Within r²SCAN, barium dititanate (BaTi2O5) in Cmcm is found to have an electronic contribution to the dielectric constant of 5.47, a wavenumber of the lowest optical phonon at the Γ point of -94 cm-1 and a highest zone-centre phonon wavenumber with the longitudinal-optical (LO) correction of 756 cm-1.